First-principles data

According to PET-OMAD-S (machine-learned potential), ZnCd$_{2}$Se$_{2}$Te [#156] has a shear modulus (Hill average) of 16.88 GPa, a Young's modulus (Hill average) of 45.54 GPa, an elastic constant C11 of 78.06 GPa, an elastic constant C12 of 38.67 GPa, an elastic constant C13 of 33.56 GPa and an elastic constant C33 of 83.84 GPa.

At the MACE-MPA-0 (machine-learned potential) level, Ga$_{2}$In$_{2}$AsSb$_{3}$ [#6] shows a shear modulus (Hill average) of 21.48 GPa, a Young's modulus (Hill average) of 55.62 GPa, a Poisson's ratio (Hill average) of 0.295, a Vickers hardness (empirical estimate) of 3.243 GPa, a longitudinal speed of sound in a polycrystal of 3.722 km/s and a transverse speed of sound in a polycrystal of 2.007 km/s.

At the PET-OMat-S (machine-learned potential) level, Fe$_{3}$PtNi$_{2}$ [#123] shows a shear modulus (Hill average) of 90.87 GPa, a Young's modulus (Hill average) of 231.8 GPa, an elastic constant C11 of 334.0 GPa, an elastic constant C12 of 39.89 GPa, an elastic constant C13 of 132.6 GPa and an elastic constant C33 of 271.6 GPa.

According to PET-OMat-S (machine-learned potential), In6AlP5As2 [R3m] has a shear modulus (Hill average) of 30.42 GPa, a Young's modulus (Hill average) of 77.58 GPa, an elastic constant C11 of 103.4 GPa, an elastic constant C12 of 37.08 GPa, an elastic constant C13 of 30.75 GPa and an elastic constant C33 of 113.4 GPa.